{"formula": "(001) La2HfZrPt2 surface", "sg": "Ibam", "case": "4.7 Å film", "xc": "HSE", "average DOS within approximately ±0.2 eV of the Fermi level [states/eV per atom]": 0.895}
{"formula": "Zr3Ag5", "case": "(110) surface slab, about 7 Å thick", "xc": "optB88-vdW", "average DOS within approximately ±0.2 eV of the Fermi level [states/eV per atom]": 0.793}
{"formula": "(100) CaCoMnGe2 surface", "sg": "I-4m2", "case": "5.9 Å film", "xc": "HSEsol", "average DOS within approximately ±0.2 eV of the Fermi level [states/eV per atom]": 0.246, "maximum atom-resolved spin moment [μ_B]": 3.823}
{"formula": "(001) NiCu8 surface", "sg": "I4/mmm", "case": "5.3 Å film", "xc": "r²SCAN", "remark": "doubtful", "average DOS within approximately ±0.2 eV of the Fermi level [states/eV per atom]": 0.407}